According to DFT-r2SCAN, Ir_Si-V_Si pair in orthorhombic IrSi (Pnma, no. 62) (remark: this method missed its lab check on diffusion in compounds; the perfect crystal would probably distort at 0 K; a lower path may exist; the crystal distorts easily, so it may depend on the cell; may not be converged with the cell's size) has a diffusion activation energy Q along the a axis, defect formation plus migration, stoichiometric composition at 300 °C of 4.93 eV and a Q∥c (formation plus migration), stoichiometric crystal at 300 °C of 4.93 eV.